Q: What does r²SCAN give for KBH4 (potassium borohydride) [F-43m]?
A: The electronic permittivity by r2SCAN is 2.06.

Task: estimate the r2SCAN+rVV10 result for Cs2ThO3 (cesium thorate) [Immm].
Answer: volume 22.4 Å³ per atom

Q: What does PBEsol+DMFT at 600 K give for Ca2Fe3O7 [P-1] (double counting: following, kelvin: 600)?
A: The magnetic ions' share of the states at the poorer edge of that gap is 27 %.

Task: estimate the r²SCAN result for NbAg [P4/nmm].
Answer: magnetic moment 0.00 μB per atom